DFT results

crystal & space group & case & theory & result \\
\hline
Mg7Sn & Fm-3m & - & r2SCAN & density of states within about 0.2 eV of the Fermi level 0.360 states/eV per atom \\
Co4Rh & I4/m & at 16 GPa & PBEsol+SOC & net magnetic moment 1.31 μB/atom \\